## HP-bismuth oxide
HSE06, with r²SCAN's spin-orbit correction results
calculated photodiode E_g: 2.51 eV

## stage-1 LiC₆
r2SCAN meta-GGA results
density: 2.22 g cm⁻³
energy relative to the most stable decomposition products: 2 meV/atom
cohesive energy: 6.78 eV per atom
density of states at the Fermi level: 0.16 per eV per atom

## magnesium orthovanadate (space group #64)
r2SCAN meta-GGA results
average volume per atom: 10.9 Å^3/atom

## BiCa₂ (space group #139)
r²SCAN+rVV10 results
density: 4.91 g cm⁻³
energy relative to the most stable decomposition products: -6 meV/atom
cohesive energy: 3.26 eV per atom

## Zr4SiC2 (space group Cmcm)
phonons alone in r²SCAN, at 300 K results
r2SCAN electron mean free path at 300 K: 4.3 nm

## AlTe (space group R3m)
r²SCAN+D4 results
maximum directional lattice thermal conductivity at 300 K from the Boltzmann transport equation with r2SCAN: 25.10 W/mK

## Bi₂Na₅ (space group #72)
r2SCAN meta-GGA results
remark: the magnetic order is undecided
maximum atomic magnetic moment μ_max: 0.14 μB
J_s: 0.00 T
absolute value of the spin polarization at E_F: 0.00 %
magnetic energy difference ΔE = E_other − E_FM (lowest-energy other order): -3 meV per magnetic atom

## silver metasilicate (space group #36)
DD-r²SCANH with spin-orbit coupling results
calculated band gap E_g: 2.52 eV

## Pb₄As₃ (space group #166)
r²SCAN+rVV10 results
net magnetization: 0.00 Bohr magnetons per atom

## Fe₂Ba₃TeO₉ (space group #194), temperature: 300
Boltzmann equation in r²SCAN+U results
remark: without scattering by spins
r2SCAN+U direction-averaged lattice thermal conductivity κ_L at 300 K: 3.50 W/mK
smallest principal value of the lattice thermal conductivity tensor at 300 K from the Boltzmann transport equation with r²SCAN+U: 3.46 W/mK
κ_lat anisotropy ratio (max/min) at 300 K from BTE calculations using r2SCAN with a Hubbard U correction: 1.02

## Sc₂La₂O (0001) surface (space group #164)
r2SCAN meta-GGA results
vacuum work function: 2.88 eV

## TaBSe (space group #63)
r2SCAN meta-GGA results
shear modulus G: 42 GPa
elastic modulus: 102 GPa

## EuIr2Si2 (space group I4/mmm)
r2SCAN meta-GGA results
shear modulus G: 106 GPa
elastic modulus: 255 GPa

## Ba3Ge2P4 (space group P21/c)
r²SCAN, of the electrons alone, at long wavelengths results
refractive index anisotropy (Δn): 0.240
n: 3.048

## L12 AlZr₃
r2SCAN meta-GGA results
enthalpy of formation: -0.31 eV per atom

## LaCCl (space group #12)
HSE06 with spin-orbit coupling results
HSE06 band gap reduction due to spin-orbit coupling: 0.00 eV

## Si₂Se (space group #64)
HSE06 hybrid DFT results
calculated band gap E_g: 0.16 eV

## TaMgLaCaO₆ (space group #7)
r2SCAN meta-GGA results
average volume per atom: 12.3 Å^3/atom

## Pd₉Mn₇ (space group #139)
r²SCAN+DMFT at 600 K with a fixed double counting, paramagnetic, with an assumed rate for phonons results
dc resistivity ρ at T = 600 K (DMFT): 111 μΩ-cm
thermoelectric power calculated within DMFT at 600 K: 28.4 μV K⁻¹

## Mn6Ga2C (space group P4/mmm)
r2SCAN meta-GGA results
enthalpy of formation: -0.16 eV per atom

## CsCl-type AlSc
r2SCAN meta-GGA results
enthalpy of formation: -0.47 eV per atom

## NiSnO3 (space group R-3)
r²SCAN+U results
density: 6.71 g cm⁻³
energy relative to the most stable decomposition products: 52 meV/atom

## CoHf₂ (space group #227)
r2SCAN meta-GGA results
average volume per atom: 17.8 Å^3/atom

## Be₂NbZr (space group #38)
r2SCAN meta-GGA results
net magnetization: 0.00 Bohr magnetons per atom

## SnAlCuS₄ (space group #74)
AMSET without the carriers' screening of phonons (r²SCAN's bands fitted to HSE06's, with spin-orbit coupling) results
μ_h (AMSET, 600 K): 10 cm2/V·s
p-type PF_max (AMSET, 600 K): 28.9 μW/(cm K²)
AMSET thermopower at 600 K for 10¹⁹ cm⁻³ hole doping: 555 μV K⁻¹
maximum p-type thermoelectric figure of merit at 600 K (assumed κ_L): 1.12
AMSET-calculated p-type mobility at 600 K along the axis with the second-highest mobility: 9 cm2/V·s
1/τ_POP (holes, pure crystal, 600 K): 173.5 per ps

## β-MoB2 (space group R-3m)
r²SCAN+rVV10 results
shear modulus G: 240 GPa
elastic modulus: 574 GPa
measured: MoB2 (phase not stated): Young's modulus = 569 GPa

## cubic zirconium oxysulfide
HSE06 with spin-orbit coupling results
difference between the direct and fundamental band gaps (HSE06+SOC): 0.74 eV
HSE06 band gap reduction due to spin-orbit coupling: 0.05 eV

## zinc-blende ZnS (space group F-43m)
r2SCAN meta-GGA results
compression modulus: 78 GPa
measured: bulk modulus = 77.6 GPa (zincblende)

## ordered Mg₀.₅Zn₀.₅O (space group #122)
r2SCAN meta-GGA results
κ_ph,a (300 K, r2SCAN BTE): 28.84 W/mK
κ_L along b at 300 K (r2SCAN, phonon BTE): 28.84 W/mK
c-axis lattice thermal conductivity at 300 K from the Boltzmann transport equation with r2SCAN: 30.66 W/mK
Λ_50 at 300 K (phonon BTE, r2SCAN): 130.8 nm
mean κ_lat at 300 K with no phonon–isotope scattering (r2SCAN phonon BTE): 31.25 W/mK
relative weight of four-phonon processes in the scattering of heat-conducting phonons at 300 K (r2SCAN Boltzmann transport): 5.0 %

## In₂C₄As₂N₂H₁₆Se₇ (space group #15)
the Bethe-Salpeter equation (on r²SCAN's bands) results
BSE binding energy of the lowest singlet exciton: 0.646 eV
splitting between the lowest singlet and the lowest bright exciton: 67 meV
offset above S_1 of the lowest singlet exciton that is not optically dark: 64 meV
total oscillator strength f_tot of the first bright exciton: 0.12 per nm³
f_osc (first bright exciton, optimal polarization): 0.2 per nm³
energy of the lowest singlet exciton relative to the lowest triplet: 266.8 meV

## calcite-type VBO3 (space group R-3c), temperature: 300
HSE06 hybrid DFT results
remark: without scattering by spins
lattice thermal conductivity along the most conductive direction at 300 K from the Boltzmann transport equation with HSE06: 34.53 W/mK
mean lattice contribution to the thermal conductivity at 300 K with all elements monoisotopic (Boltzmann equation, HSE06): 34.06 W/mK
a-axis lattice thermal conductivity at 300 K (BTE, HSE06): 34.53 W/mK
bb component of the lattice thermal conductivity tensor at 300 K (BTE with HSE06 force constants): 34.53 W/mK
phonon thermal conductivity along c at 300 K from Boltzmann transport calculations with the HSE06 hybrid functional: 32.20 W/mK

## ThAuAl2 (space group Cmcm)
r2SCAN meta-GGA results
density: 9.37 g cm⁻³
energy relative to the most stable decomposition products: -28 meV/atom
cohesive energy: 4.83 eV per atom
density of states at the Fermi level: 0.45 per eV per atom